DFT results

| Crystal | Symmetry | Functional | Result |
|---|---|---|---|
| F7PaRb2 | No. 15 | HSE06, on the structure from r²SCAN, of the electrons alone, at long wavelengths | optical birefringence from the HSE06 hybrid functional 0.012; HSE06 refractive index 1.516 |
| Co4Fe7Ga(20-1) surface | No. 2 | r²SCAN | E_surf 2.4 J/m2 |